Simulation summary

Formula  Case  Functional  Remark  QCC C_Q for In-115 [MHz]  Quadrupolar asymmetry parameter ηQ
amorphous InGaZnO4 quenched at 270 K/ps  In atom (bonded to 6 O; 3.87 Å from the defect) at interstitial H (charge -1; as H on metal; nearest metals Ga at 1.8 Å, Zn at 1.8 Å, Zn at 2.0 Å, Ga at 2.7 Å and In at 3.5 Å)  r2SCAN meta-GGA  such values missed their lab check, which had only other elements; a learned potential made the glass; usually not the lowest form at this charge  186  0.43